optB88-vdW predicts that CuGaSiO4 (Cc) (+1.5% biaxial strain in the (001) plane) has an electron band mass of 1.43 mₑ.

r²SCAN gives Sn3GeSi2N8 (Pm) (+0.75% biaxial strain in the (100) plane) an electron band mass of 0.26 mₑ.

GLLB-SC gives Ge₂NF (#39) an electron band mass of 0.34 mₑ.

DFT-LDA predicts that InGaS2 (R3m) has an electron band mass of 0.13 mₑ.

DFT-LDA predicts that InGa4P5 (R3m) (remark: doubtful) has an electron band mass of 0.19 mₑ.

DFT-LDA gives MgO (magnesium monoxide) an electron band mass of 0.36 mₑ.

rev-vdW-DF2 gives PbZrO₃ (lead(II) zirconate) (#99) (biaxial ε∥ = -1%, (001) plane) an electron band mass of 0.32 mₑ.

GGA-PBEsol predicts that Al₄AsSb₃ (#8) (at a pressure of 0.5 GPa) (remark: doubtful) has an electron band mass of 0.12 mₑ.

DFT-LDA predicts that CoLiOSe (#160) (at a pressure of 6 GPa) has an electron band mass of 1.74 mₑ.

r²SCAN predicts that NaBiTi2O6 (P4mm) (+1.5% biaxial strain in the (001) plane, other dimensions held) (remark: doubtful) has an electron band mass of 0.90 mₑ.

GGA-PBEsol predicts that Mg3Zn2O5 (Immm) has an electron band mass of 0.29 mₑ.

GFN1-xTB (tight binding) predicts that brookite titanium(IV) oxide (remark: doubtful) has an electron band mass of 2.81 mₑ. In experiments on TiO2 (anatase, I41/amd), the electron mass is 1 m_e (smallest effective mass, slightly oxygen-deficient).

GGA-PBE gives SnZrPb₂O₆ (#25) an electron band mass of 0.47 mₑ.

GGA-PBEsol predicts that MgPb₂Br₆ (#164) has an electron band mass of 0.53 mₑ.

GGA-PBEsol gives SnWO5 (Cm) (at 5 GPa) an electron band mass of 1.63 mₑ.

PBE+D3(BJ) predicts that B₄N₃P (#44) has an electron band mass of 0.34 mₑ.

DFT-LDA gives Sn₄TiS₁₀ (#164) an electron band mass of 0.87 mₑ.

r²SCAN gives AlGa₃N₄ (#12) (lattice fixed to that of Sc₃AlN₄) an electron band mass of 0.24 mₑ.

GGA-PBE predicts that PtK₂C₂ (#164) has an electron band mass of 0.26 mₑ.

PBEsol+D3 gives In₄CdMgO₈ (#216) an electron band mass of 0.18 mₑ.

GGA-PBEsol gives Hf₂CaBaO₆ (#123) (lattice fixed to that of BaPbHf₂O₆) an electron band mass of 0.47 mₑ.

PBE+D3(BJ) gives Cs2AgGaCl6 (P-3m1) an electron band mass of 0.71 mₑ.

GGA-PBEsol gives Zn₂HgS₂Se (#44) an electron band mass of 0.07 mₑ.

GGA-PBEsol predicts that Zn₂MgO₃ (#12) (uniaxially strained by +0.8% along [100]) has an electron band mass of 0.23 mₑ.

GFN1-xTB (tight binding) gives an ultrathin sheet of Mo₂WS₆ (in-plane εxx = εyy = +3.6%) an electron band mass of 0.46 mₑ.

BLYP+U predicts that SnY₂SiO₇ (#8) (lattice fixed to that of Y₂GeSiO₇) has an electron band mass of 0.55 mₑ.

r2SCAN+D3(BJ)-ATM predicts that GaIn₅N₆ (#157) has an electron band mass of 0.04 mₑ.

GGA-PBE predicts that TiSi4C5 (R3m) has an electron band mass of 1.03 mₑ.

AM05 predicts that Y₃CF₅ (#189) has an electron band mass of 0.47 mₑ.

r²SCAN gives Zn₃CdSe₂Te₂ (#6) an electron band mass of 0.11 mₑ.

PBEsol+D3 gives SnSi6C7 (R3m) an electron band mass of 0.40 mₑ.

GGA-PBEsol predicts that LuScTa2O8 (P2) (-0.75% biaxial strain in the (001) plane) has an electron band mass of 1.54 mₑ.